First-principles data

We ran revPBE+D3 on face-centered cubic platinum and found that its Pt spin moment is 0.00 Bohr magnetons.